Calculated properties

## WRh3 [Pmmn]
HSEsol results
density of states within about 0.2 eV of the Fermi level: 0.621 states/eV per atom

## trigonal GeSeTe [P3m1], freestanding sheet, 2 layers
HSE06+D3(BJ) results
density of states within about 0.2 eV of the Fermi level: 0.390 states/eV per atom

## Zr3SiO [Cmcm]
r2SCAN+SOC results
density of states within about 0.2 eV of the Fermi level: 0.327 states/eV per atom

## orthorhombic TiNi2Cu (001) [Pmmn], 13.1 Å film
HLE17 results
density of states within about 0.2 eV of the Fermi level: 0.708 states/eV per atom

## hexagonal SrPtZn (10-10) [P-62m], 6.3 Å film
r2SCAN+SOC results
density of states within about 0.2 eV of the Fermi level: 0.335 states/eV per atom

## trigonal Mo3Co2NiSi3 [P3m1]
DFT (r2SCAN) results
density of states within about 0.2 eV of the Fermi level: 0.552 states/eV per atom

## trigonal Ta2TiSiC4 [P3m1]
DFT (LDA) results
density of states within about 0.2 eV of the Fermi level: 0.461 states/eV per atom

## HfTi2V2N5 [I4/mmm], (110) surface, 4.2 Å film
DFT (PBEsol) results
density of states within about 0.2 eV of the Fermi level: 0.768 states/eV per atom

## TiNb4 [C2/m], (100) surface, 13.4 Å film
hybrid DFT (HSE06) results
density of states within about 0.2 eV of the Fermi level: 0.942 states/eV per atom

## trigonal Au3Ag2In4 [P3m1]
hybrid DFT (HSE06) results
remark: doubtful
density of states within about 0.2 eV of the Fermi level: 0.302 states/eV per atom

## orthorhombic Ta2Ge (100) [Pnma], 10.2 Å film
r2SCAN+SOC results
density of states within about 0.2 eV of the Fermi level: 0.533 states/eV per atom

## tetragonal HfCu2Si2 (100) [I4/mmm], 3.7 Å film
DFT (PBEsol) results
density of states within about 0.2 eV of the Fermi level: 0.733 states/eV per atom

## rhombohedral MgCu2Zn4 (10-11) [R-3m], 10.8 Å film
DFT (r2SCAN) results
remark: doubtful: the cells may differ in a second way, such as a distortion that only some of them made, so their differences needn't come from the stated change
density of states within about 0.2 eV of the Fermi level: 0.288 states/eV per atom

## monoclinic Ag2Te2Se (100) [C2/m], 3.5 Å film
hybrid DFT (HSE06) results
density of states within about 0.2 eV of the Fermi level: 0.419 states/eV per atom

## TiMo3 [Fm-3m], (110) surface, 6.6 Å film
r2SCAN+SOC results
density of states within about 0.2 eV of the Fermi level: 1.109 states/eV per atom

## tetragonal BaPtGe3 (100) [I4mm], 4.6 Å film
DFT (r2SCAN) results
density of states within about 0.2 eV of the Fermi level: 0.620 states/eV per atom

## tetragonal Ba5Ga (110) [P4/mmm], 11.7 Å film
DFT (PBEsol) results
density of states within about 0.2 eV of the Fermi level: 1.617 states/eV per atom

## monoclinic CoRuP2 (001) [P2_1/m], 5.8 Å film
hybrid DFT (HSE06) results
remark: doubtful
density of states within about 0.2 eV of the Fermi level: 0.457 states/eV per atom

## La3Ga2Ge4, (001)-oriented film, about 8 Å thick (on the ordered crystal's own axes), with Zn for the outermost Ga
HISS+SOC results
density of states within about 0.2 eV of the Fermi level: 0.276 states/eV per atom

## V3W3Cr2, (010)-oriented film, about 8 Å thick ({110} on the underlying tetragonal axes), with Ta for the outermost V
DFT (r2SCAN) results
remark: doubtful
density of states within about 0.2 eV of the Fermi level: 0.773 states/eV per atom

## tetragonal UMn4P2 (100) [P4_2/mnm], 3.5 Å film
DFT (PBEsol) results
remark: doubtful
density of states within about 0.2 eV of the Fermi level: 1.377 states/eV per atom
spin polarisation near the Fermi level: -40.88 %
largest spin moment on one atom: 2.787 μB

## hexagonal LaIrZn (11-20) [P-6m2], 8.6 Å film
DFT (LDA) results
density of states within about 0.2 eV of the Fermi level: 0.491 states/eV per atom

## Y3AuAl3Si2 [P-62m], (10-10) surface, 6.0 Å film
r2SCAN+SOC results
density of states within about 0.2 eV of the Fermi level: 0.231 states/eV per atom

## tetragonal Zr2AuZn (110) [P4/mmm], 4.4 Å film
r2SCAN+SOC results
density of states within about 0.2 eV of the Fermi level: 1.741 states/eV per atom

## Nb6CN2 [P-31m], (10-10) surface, 9.2 Å film
hybrid DFT (HSE06) results
density of states within about 0.2 eV of the Fermi level: 0.489 states/eV per atom

## tetragonal Co3Al2Si (110) [P4/mmm], 7.9 Å film
DFT (r2SCAN) results
density of states within about 0.2 eV of the Fermi level: 0.339 states/eV per atom
spin polarisation near the Fermi level: -1.20 %
largest spin moment on one atom: 1.210 μB

## tetragonal Nb2MnPd (110) [P4/mmm], 4.1 Å film
HSE03 results
density of states within about 0.2 eV of the Fermi level: 0.950 states/eV per atom

## BaIrCu [C2/m], (100) surface, 10.6 Å film
DFT (PBEsol) results
density of states within about 0.2 eV of the Fermi level: 0.563 states/eV per atom

## monoclinic HfVS2Se2 [Pm], freestanding sheet, 2 layers
r2SCAN+D3(BJ) results
density of states within about 0.2 eV of the Fermi level: 0.275 states/eV per atom
spin polarisation near the Fermi level: 67.97 %
largest spin moment on one atom: 1.344 μB

## B19 TiAu martensite (100), 18.4 Å film
AM05 results
density of states within about 0.2 eV of the Fermi level: 1.245 states/eV per atom
spin polarisation near the Fermi level: 2.28 %
largest spin moment on one atom: 1.058 μB

## SrPd2Sb2, (100)-oriented film, about 14 Å thick, with Pt for the outermost Pd
DFT (r2SCAN) results
density of states within about 0.2 eV of the Fermi level: 0.465 states/eV per atom

## cubic Pd2ZnIn (110) [Fm-3m], 6.7 Å film
DFT (PBEsol) results
density of states within about 0.2 eV of the Fermi level: 0.400 states/eV per atom